r²SCAN predicts that LaSc5O9 (space group Cm) (-2.4% strain along the [010] axis, no transverse cell relaxation) has a mean distance to the nearest neighbour of 2.085 Å, a shortest distance from La to its first shell of neighbours of 2.262 Å and a longest distance from La to its first shell of neighbours of 2.572 Å.
r²SCAN gives Al3BN4 (space group P-43m) (+1% biaxial strain in the (110) plane, other dimensions held) a mean distance to the nearest neighbour of 1.749 Å, a shortest distance from B to its first shell of neighbours of 1.663 Å and a longest distance from B to its first shell of neighbours of 1.678 Å.
r²SCAN gives Hf2Si (space group I4/mcm) (+2% strain along the [110] axis, no transverse cell relaxation) a mean distance to the nearest neighbour of 2.738 Å, a shortest distance from Si to its first shell of neighbours of 2.584 Å and a longest distance from Si to its first shell of neighbours of 2.828 Å.
HSE gives Mg2Pb2SSe3 (space group P3m1) (in the Mg2Hg2SSe3 lattice) a mean distance to the nearest neighbour of 2.504 Å and a mean distance from the Pb site to its 4 nearest neighbours of 2.760 Å.
r²SCAN predicts that MnB2 (space group P63/mmc) (on the lattice of WB2) has a mean distance to the nearest neighbour of 1.903 Å and a mean distance from the Mn site to its 10 nearest neighbours of 2.350 Å.
GGA-PBEsol predicts that NbRhAg2 (space group P4/mmm) (in the NbRhCo2 lattice) has a mean distance to the nearest neighbour of 2.596 Å and a mean distance from the Ag site to its 12 nearest neighbours of 2.603 Å.
r²SCAN predicts that Cd2Mn3SSe4 (space group R3m) (in the Cd2Zn3SSe4 lattice) has a mean distance to the nearest neighbour of 2.474 Å and a mean distance from the Mn site to its 4 nearest neighbours of 2.487 Å.
r²SCAN predicts that V3Pd (space group Pm-3n) (in the V3Ni lattice) has a mean distance to the nearest neighbour of 2.389 Å and a mean distance from the Pd site to its 12 nearest neighbours of 2.594 Å.
r²SCAN gives Lu3ScS8 (space group P1) (in the YLu3S8 lattice) a mean distance to the nearest neighbour of 2.472 Å and a mean distance from the Sc site to its 7 nearest neighbours of 2.721 Å.
HSE predicts that MgVO3 (space group Cmcm) (+1.6% biaxial strain in the (100) plane, other dimensions held) has a mean distance to the nearest neighbour of 1.833 Å, a shortest distance from V to its first shell of neighbours of 1.639 Å and a longest distance from V to its first shell of neighbours of 1.639 Å.
GGA-PBEsol gives SrNi2As2 (space group I4/mmm) (+3% biaxial strain in the (100) plane, other dimensions held) a mean distance to the nearest neighbour of 2.539 Å, a shortest distance from Sr to its first shell of neighbours of 3.306 Å and a longest distance from Sr to its first shell of neighbours of 4.234 Å.
r²SCAN predicts that ZrTe4 (space group P4/mcc) (in the TiTe4 lattice) has a mean distance to the nearest neighbour of 2.876 Å and a mean distance from the Zr site to its 8 nearest neighbours of 2.981 Å.
r²SCAN gives BaRh2Cu3 (space group P6/mmm) (in the BaRh2Zn3 lattice) a mean distance to the nearest neighbour of 2.689 Å and a mean distance from the Cu site to its 8 nearest neighbours of 2.735 Å.
r²SCAN gives Pd5Al3 (space group Cmmm) (in the Ni5Al3 lattice) a mean distance to the nearest neighbour of 2.423 Å and a mean distance from the Pd site to its first shell of neighbours of 2.546 Å.
HSE gives NaMoTl2F6 (space group Fm-3m) (+2% biaxial strain parallel to (111), zero out-of-plane strain) a mean distance to the nearest neighbour of 2.298 Å, a shortest distance from Na to its first shell of neighbours of 2.354 Å and a longest distance from Na to its first shell of neighbours of 2.354 Å.
r²SCAN predicts that BaSrMg (space group Imma) (in the BaCaMg lattice) has a mean distance to the nearest neighbour of 3.656 Å and a mean distance from the Sr site to its 12 nearest neighbours of 3.893 Å.
HSE06+D3 predicts that As2Se3 (space group P-3m1) (+2.4% biaxial strain parallel to (0001), zero out-of-plane strain) has a mean distance to the nearest neighbour of 2.658 Å, a shortest distance from Se to its first shell of neighbours of 2.622 Å and a longest distance from Se to its first shell of neighbours of 2.799 Å.
GGA-PBEsol gives ErMnIr4 (space group F-43m) (on the lattice of ErMnCo4) a mean distance to the nearest neighbour of 2.537 Å and a mean distance from the Ir site to its 6 nearest neighbours of 2.401 Å.
r²SCAN gives CsRb3S2 (space group P-4m2) (in the CsRb3Se2 lattice) a mean distance to the nearest neighbour of 3.523 Å and a mean distance from the S site to its 8 nearest neighbours of 3.534 Å.
r²SCAN predicts that rock-salt TiC (space group Fm-3m) (+1.5% uniaxial strain along [110], other dimensions held) has a mean distance to the nearest neighbour of 2.164 Å, a shortest distance from Ti to its first shell of neighbours of 2.164 Å and a longest distance from Ti to its first shell of neighbours of 2.180 Å.
r²SCAN predicts that ReMoB2 (space group Amm2) (in the ReCrB2 lattice) has a mean distance to the nearest neighbour of 2.007 Å and a mean distance from the Mo site to its 6 nearest neighbours of 2.222 Å.
HSE predicts that Mg2HgZn2Te5 (space group R3m) (under +4.5% shear between [0001] and [11-20]) has a mean distance to the nearest neighbour of 2.725 Å, a shortest distance from Te to its first shell of neighbours of 2.665 Å and a longest distance from Te to its first shell of neighbours of 2.821 Å.
r²SCAN gives Nb3IrNi2 (space group P4/mmm) (in the Nb3IrPt2 lattice) a mean distance to the nearest neighbour of 2.817 Å and a mean distance from the Ni site to its 12 nearest neighbours of 2.827 Å.
r²SCAN predicts that MnSTe (space group F-43m) (in the ReSTe lattice) has a mean distance to the nearest neighbour of 2.397 Å and a mean distance from the Mn site to its 3 nearest neighbours of 2.189 Å.